formula  space group  functional  remark  result
monoclinic MgTiF₅  C2/c  r2SCAN+U  -  Vzz at the Mg nucleus -1.44 ×10²¹ V/m²; asymmetry parameter η of the Mg EFG tensor 0.75; Mg quadrupolar coupling magnitude 6.95 MHz; highest-frequency Mg NQR line 1.92 MHz; Vzz at the Ti nucleus -4.66 ×10²¹ V/m²; asymmetry parameter η of the Ti EFG tensor 0.82
elpasolite K₂NaScF₆  -  DFT (r2SCAN)  -  compression modulus 48 GPa
monoclinic La₆P₂TeS₃  C2/m  r2SCAN+rVV10  -  reflectivity (450 nm) 24 %; reflectivity (550 nm) 16 %; reflectivity (633 nm) 7 %; reflectivity (650 nm) 7 %
tetragonal V₃Mn₂Al  P4mm  DFT (r2SCAN)  -  small-sphere absorption in water over the 400–700 nm range 9.6 μm²/μm³; small-sphere absorption in water over the 700–1350 nm range 4.6 μm²/μm³
monoclinic In₅Al  Cm  DFT (r2SCAN)  -  average Bader volume of In 26.3 Å³; average Bader volume of Al 19.7 Å³
orthorhombic nickel(III) phosphate  Cmcm  r2SCAN+U  -  atomic volume 10.5 Å³ per atom
monoclinic Sr₂NiCu₆Zn  C2/m  DFT (r2SCAN)  -  real part of the dielectric constant at a wavelength of 633 nm -6.3; Im(ε) at 633 nm 16
hexagonal LaNbSn₃  P6₃/mmc  DFT (r2SCAN)  -  spectral position of the reflectivity minimum 620 nm; reflectance R(λ_dip) 52 %
cubic TiFePtZn  F4̄3m  DFT (r2SCAN)  -  number of 3d electrons per zinc atom in filled states 9.9; centre of gravity of the occupied Zn 3d states with respect to the Fermi energy -7.30 eV
CsMnSn2Cl8  P-1  hybrid DFT (HSE06)  -  calculated smallest valence-to-conduction band separation at the same k-point 1.83 eV; calculated band gap in the presence of spin-orbit coupling 1.81 eV
Ni3CoSe4  P-43m  DFT (r2SCAN)  -  compression modulus 52 GPa
trigonal silver hexafluoroarsenate  P3̄1c  DFT (r2SCAN)  -  ratio of bulk to shear moduli (K/G) 3.03; longitudinal sound velocity vL 2.31 km s⁻¹; transverse speed of sound 1.11 km s⁻¹; mean sound velocity vm 1.24 km s⁻¹; θD 153 K; theoretical minimum κL 0.43 W/m·K
tetragonal Sc₃Cu₂Ag  P4/mmm  DFT (r2SCAN)  -  formation energy -0.27 eV/atom
BaSeF6  R-3m  DFT (r2SCAN)  -  Vzz at the F nucleus 13.0 ×10²¹ V/m²; asymmetry parameter η of the F EFG tensor 0.27
rhombohedral NaAg₂PuCl₆  R3̄  r2SCAN+rVV10  -  net spin moment 0.50 Bohr magnetons per atom
tetragonal Ni₂Rh₅Pt  I4/mmm  DFT (r2SCAN)  -  spectral width of the hyperbolic regime 0.00 eV; mean imaginary dielectric constant ε₂ due to interband transitions at wavelengths of 800 to 2500 nm 71
CsLiCl2  C2/c  r2SCAN+rVV10  -  band gap pressure coefficient 229 meV/GPa; calculated band-gap deformation potential dE_g/d ln V -3.89 eV; calculated aV (lowest direct gap) -3.89 eV; incompressibility K 17.0 GPa
orthorhombic V₃CrFe₂  Cmmm  DFT (r2SCAN)  metallic, and in good metals electrons carry most of the heat  ratio of bulk to shear moduli (K/G) 1.11; longitudinal sound velocity vL 5.77 km s⁻¹; transverse speed of sound 3.69 km s⁻¹; mean sound velocity vm 4.06 km s⁻¹; θD 517 K; theoretical minimum κL 1.3 W/m·K
cubic MgRu₂Sn  Fm3̄m  DFT (r2SCAN)  -  compression modulus 174 GPa
monoclinic Ga₃O₃N  Pm  DFT (r2SCAN)  -  E(VB) − E(VB−1) 0.31 eV
monoclinic Sn₄AsTe₂S  P2/m  r2SCAN+rVV10  -  C46 17.8 GPa
orthorhombic CuGaP₂Cl₄  Ccce  r2SCAN+rVV10 shifted to the HSE06 gap  -  direct absorption edge (α = 1 μm⁻¹) 4.22 eV; calculated blueshift of the absorption onset from the bandgap 0.03 eV; direct absorption edge (α = 10 μm⁻¹) 4.32 eV; α at 589 nm (direct transitions only) 0.00 per μm; ideal PCE at 0.5 μm absorber thickness (direct transitions only) 0.0 %
YPdPtAl  P63mc  DFT (r2SCAN)  -  interband ε2 at 3 eV 10; interband ε2 at 5 eV 5.9
CaCr2(PO4)2  P-1  r2SCAN+U  -  net spin moment 0.00 Bohr magnetons per atom